compound  space group  system  method  remark  result
decomposition of adsorbed HCOOH to adsorbed HCO and adsorbed OH on Mo(110) with 7.1 preadsorbed F atoms per nm²  -  1.12 nm² surface supercell  optB88-vdW//rev-vdW-DF2  the same calculation in rev-vdW-DF2 missed its lab check on clean surfaces' barriers; the layer rearranges into a higher form than its reference, and a lower one may exist; the barrier may be too high, as the path starts above the reactants' lowest state  activation barrier from the adsorbed reactant 0.44 eV; reverse activation barrier from the separately adsorbed products 1.57 eV
cubic Si  #227  recoiling Si atom, PKA coordinated by 4 Si, 144-atom supercell, 0 K, recoil direction [1 0.28 0.54], 26° from the direction to a bonded neighbor, impact parameter 1.0 Å with the Si atom 2.1 Å ahead  r²SCAN molecular dynamics  -  farthest excursion of the struck atom (after a recoil of 6.91 eV) 1.03 Å; farthest excursion of the struck atom (after a recoil of 8.29 eV) 1.21 Å; farthest excursion of the struck atom (after a recoil of 9.95 eV) 1.51 Å; farthest excursion of the struck atom (after a recoil of 11.9 eV) 2.02 Å; farthest excursion of the struck atom (after a recoil of 14.3 eV) 2.43 Å; farthest excursion of the struck atom (after a recoil of 17.2 eV) 2.68 Å
triclinic ordered Hf0.5Zr0.5O2  #2  substitutional Ge impurity at the Hf site, ordered alloy, elemental reference states for all atomic chemical potentials  r²SCAN with HSE06 band edges  not checked against measurements  formation energy with Fermi level in mid gap 7.20 eV; most stable charge with Fermi level in mid gap 0.00 e
monoclinic HfO2  #14  substitutional Mn impurity at the Hf site, charge -2, spin 5/2, about C1 symmetry, nucleus: O with 2 Hf at 1.96 to 2.05 Å and 1 Mn at 2.09 Å, 2.09 Å from the atom with the most spin  r²SCAN on HSE06 geometries  in a test radical the isotropic part was over 25% off the all-electron value  isotropic ¹⁷O hyperfine coupling a -9.34 MHz; axial ¹⁷O hyperfine coupling b (A∥ = a + 2b) -1.32 MHz
W(NtBu)2(NMe2)2 adsorbed on β-Si3N4(0001) with 6.0 F and 6.0 NH per nm²  -  coverage 0.67 per nm², intact  HSE06-D3//r²SCAN+rVV10  not checked against measurements  adsorption energy (negative if bound) -0.86 eV
hexagonal Al-Ir compound Al3Ir  #194  r2SCAN-optimized geometry  r²SCAN + spin-orbit coupling + Boltzmann transport with a constant mean free path  not checked against measurements  transverse orbital magnetoresistance Δρ/ρ (averaged over three axes, with field times mean free path at 100 T nm) 0.54 %; transverse orbital magnetoresistance Δρ/ρ (averaged over three axes, with field times mean free path at 1000 T nm) 24 %; longitudinal orbital magnetoresistance Δρ/ρ (averaged over three axes, with field times mean free path at 100 T nm) 0.084 %; longitudinal orbital magnetoresistance Δρ/ρ (averaged over three axes, with field times mean free path at 1000 T nm) 3.2 %
one Ni atom on a free-standing pristine TaS2 monolayer with the trigonal prismatic 1H structure  -  relaxed adsorption geometry  rev-vdW-DF2  -  Bader charge of Ni 0.16 e; Hirshfeld moment of Ni 0.00 μB; net spin moment 0 μB; shortest Ni-S distance 2.09 Å; shortest Ni-Ta distance 2.65 Å
a-InGaZnO4 cooled at a rate of 3 × 10¹² K/s  -  O atom (bonded to 2 In, 1 Ga and 1 Zn at 1.95 to 2.29 Å), defect-free, melt-quenched sample 7  r²SCAN with semicore states  such values missed their lab check; a learned potential made the glass  quadrupole coupling C_Q of ¹⁷O -1.86 MHz
individual Ru atom on an uncovered GaAs(110) substrate  -  -  HSE06//r²SCAN+rVV10  the same calculation in r2SCAN+rVV10 missed its lab check on barriers; it lies within the top layers, so is no ordinary adatom; functionals disagree on its spin  hopping diffusion barrier in the easiest direction 0.873 eV; hopping diffusion barrier in the second easiest direction 1.673 eV
gaseous As(NMe2)  -  name: (dimethylamido)arsenic  ωB97X-D3(BJ)  a ground state's spin is unsure  zero-point energy 2.232 eV
the reaction CHCHCHC* → CHCHC* + CH* on Ru(0001)  -  -  RPBE//rev-vdW-DF2  not checked against measurements  reaction energy (each species adsorbed separately) 0.00 eV
tetragonal iridium oxide (IrO2)  #136  -  HSE  not checked against measurements; this method has a lower state, which isn't used  product ρλ of resistivity and mean free path (constant mean free path, along a) 10.5 ×10⁻¹⁶ Ω m²; product ρλ of resistivity and mean free path (constant mean free path, along c) 17.7 ×10⁻¹⁶ Ω m²; product ρλ of resistivity and mean free path (constant mean free path, averaged over directions) 12.1 ×10⁻¹⁶ Ω m²